- Ruddlesden–Popper (RP) compound Ba5Hf4O13, stress-free, space group I4/mmm, the ideal Ruddlesden-Popper cell's axes a ≤ b: DFT (PBEsol) (remark: not checked against measurements; its symmetry isn't settled) mean bond angle at the anions that join octahedra 179.3 degrees
- perovskite CaTiO3:Bi,Na (1 Bi_Ca + 1 Na_Ca per 8 f.u.), lowest arrangement found, stress-free, space group Pm, pseudocubic axes a ≤ b ≤ c: DFT (PBEsol) (remark: not checked against measurements; the perovskite cell's tilts and polarity may come from its cation order) mean bond angle at the anions that join octahedra 154.0 degrees, largest deviation of a cell angle from 90° 1.1 degrees
- perovskite CaTiO3 with 1 Bi and 1 K for Ca per 8 formula units, lowest arrangement found, stress-free, space group Pm, pseudocubic axes a ≤ b ≤ c: DFT-LDA (remark: not checked against measurements; the perovskite cell's tilts and polarity may come from its cation order; functionals give different space groups) mean bond angle at the anions that join octahedra 155.7 degrees, largest deviation of a cell angle from 90° 0.1 degrees
- CaTiO3 (perovskite, 8 f.u. cell, 1 Bi in place of Ca, 1 Sc in place of Ti), one quasi-random cell, stress-free, space group P1, pseudocubic axes a ≤ b ≤ c: DFT (PBEsol) (remark: not checked against measurements; the perovskite cell's tilts and polarity may come from its cation order) mean bond angle at the anions that join octahedra 152.5 degrees, largest deviation of a cell angle from 90° 1.3 degrees